Compound, Method, Remark, VBM of β-Ga1.75In0.25O3 relative to β-Al0.75In0.5Ga0.75O3 [eV]
β-Ga1.75In0.25O3–β-Al0.75In0.5Ga0.75O3 heterointerface on β-Ga2O3(−201), a dielectric-dependent hybrid with spin–orbit coupling, this method failed a lab check: barrier for holes, -0.149